Simulation summary

- cubic AlF₃, (001) in-plane biaxial strain of +1%: GW (G0W0@PBE) calculated energy gap 12.3 eV; vs experimental value: unstrained AlF3 (R-3c): band gap = 11.0 eV (approximate value)
- Ti6GaSn (space group P-6m2): LDA calculated energy gap 0.0 eV
- Mo₁₀Ge₃Si₃ (space group No. 42), -2.4% strain along [100], no Poisson relaxation: PBE calculated energy gap 0.0 eV
- LaScAl₂O₆ (space group No. 44), uniaxially strained by +0.5% along [001]: optB88-vdW calculated energy gap 3.6 eV
- Tl2InGaSe4 (space group I-42m), +4.5% uniaxial strain along [001]: HSE06@PBE calculated energy gap 1.3 eV
- Cd₄Se₃Te (space group No. 156): HSE06 calculated energy gap 0.9 eV
- Cu₂Al₂Se₃Te (space group No. 5): HSE06 calculated energy gap 2.0 eV
- MoS₂, two-dimensional structure, biaxial strain ε∥ = +0.8%: HSE06@PBE calculated energy gap 2.2 eV